At the r²SCAN level, Co₂ZrHf₂Si₃ in Cmcm shows a site moments (Zr) of 0.03 μB and a site moments (Co) of 0.71 μB.